Simulation summary

InSbSe<sub>3</sub> (R3m, #160); PET-MAD-S 1.6+D3(BJ) (machine-learned potential); heat of formation: -0.49 eV atom⁻¹
Al4P3As (Cm), neutral As-on-Al antisite (site 1 of 4), 48-atom cell, from the pure elements; PET-MAD-S 1.6 (machine-learned potential); formation energy E<sub>f</sub>: 2.69 eV
diamond cubic elemental silicon (001), hydrogen-terminated film, 10.9 Å thick; DFT-PBEsol; distance between the slab's top and bottom atomic planes, not counting H: 9.459 Å; smallest separation between two non-hydrogen atoms: 2.342 Å
B2 muriate of potash; DFT-PBE; heat of formation: -1.90 eV atom⁻¹; vs experimental value: KCl (rock salt, Fm-3m): formation enthalpy -104 kcal/mol
BaHfSbBi (R3m, #160); optB88-vdW; DOS within ~0.2 eV of E<sub>F</sub>: 0.235 states/eV per atom; average Fermi velocity: 5.604 10⁵ m/s
In<sub>3</sub>AsSb<sub>2</sub> (100) (I-4m2, #119), 9.1 Å slab; PET-MAD-S 1.6 (machine-learned potential); surface formation energy: 0.47 J/m^2
La2NiS4 (I4/mmm), (100) surface, 9.4 Å film; DFT-PBE; net spin moment: 0.16 Bohr magnetons per atom
MoSSe (P-3m1, #164), Vac<sub>Se</sub><sup>0</sup>, 24-atom simulation cell; SCAN; calculated energy of the lowest unoccupied state relative to the highest occupied state: 0.102 eV